Simulation summary

According to DFT-HSE06, rhombohedral ZnAlSbTe [#160] has a calculated minimum direct band gap of 2.01 eV and a calculated E_g (with SOC) of 1.77 eV.
According to DFT-r2SCAN, the (112) surface plane of orthorhombic NiCrO4 [#63] has a surface formation energy of 0.64 J m-2.
At the DFT-r2SCAN level, the (20-1) surface plane of monoclinic Mn4As3 [#12] shows a surface formation energy of 0.77 J m-2.
At the DFT-r2SCAN level, cubic NiCu7 [#225] shows an average volume per atom of 11.3 Å^3/atom.
According to diffusion Monte Carlo on cohesion (with LDA's fixed nodes, against r2SCAN+rVV10), chalcopyrite MgSiAs2 [#122] has a diffusion Monte Carlo correction to the cohesive energy of -0.17 eV per atom.
According to DFT-r2SCAN, tetragonal Fe2Co [#139] has a G-modulus of 105 GPa and a Young's modulus (Y) of 268 GPa.
According to DFT-r2SCAN, BiMnO3 [Pnma] has a ΔE_f of -1.66 eV per atom.
At the DFT-HSE06 level, orthorhombic CsPr2Ag3Te5 [#63] (remark: 4f levels left out) shows a calculated energy gap of 1.54 eV.
At the r2SCAN+DMFT at 600 K with a fixed double counting level, orthorhombic CaCo2GeN [#63] shows a share of the density of states projected onto magnetic ions at the poorer gap edge in dynamical mean-field theory (0 if there is no gap or a wide band sets it) of 0.00 %.
At the DFT (HSE06) level, monoclinic SnV2O6 [#12] shows a bandgap of the HSE06 calculation used as input to G0W0 of 2.25 eV.
At the r2SCAN+DMFT at 600 K level, tetragonal LiMn4N4 [#87] shows a fraction of states at the poorer edge of the gap from a single magnetic species in dynamical mean-field theory of 0.00 %.
At the r2SCAN, quasi-harmonic to first order level, orthorhombic WOsBe [#46] shows a mean linear thermal expansion coefficient at 300 K from r2SCAN of 5.5 ppm/°C, a linear thermal expansivity α averaged from 300 K to 1000 K using the r2SCAN meta-GGA of 6.2 ppm/°C, an average Grüneisen parameter at 300 K (r2SCAN) of 1.83, an isochoric temperature derivative of pressure at 300 K from r2SCAN of 5.12 MPa/K, an axial thermal expansivity along a at T = 300 K from r²SCAN of 5.5 ppm/°C and an axial thermal expansivity along b at T = 300 K from r²SCAN of 5.6 ppm/°C.